Calculated properties

tetragonal Ba8Zr3Sb4O24 (I4/mmm) by r2SCAN, harmonic -> r2SCAN frequency of the lowest optical mode at Γ (negative values denote imaginary frequencies) 71 1/cm, r2SCAN maximum zone-center phonon frequency without the nonanalytic correction 795 1/cm, min. cell-doubling phonon freq. (r2SCAN, imaginary as negative) 58 1/cm, wavenumber of the largest imaginary mode at the r²SCAN level (written as negative, 0 if absent) 0 1/cm, highest phonon frequency calculated with r2SCAN 800 1/cm, average phonon frequency (r2SCAN) 306 1/cm
Sc4Al2O (I4/mmm) by r2SCAN, harmonic -> r2SCAN frequency of the lowest optical mode at Γ (negative values denote imaginary frequencies) 132 1/cm, r2SCAN maximum zone-center phonon frequency without the nonanalytic correction 525 1/cm, min. cell-doubling phonon freq. (r2SCAN, imaginary as negative) 34 1/cm, wavenumber of the largest imaginary mode at the r²SCAN level (written as negative, 0 if absent) 0 1/cm, highest phonon frequency calculated with r2SCAN 525 1/cm, average phonon frequency (r2SCAN) 239 1/cm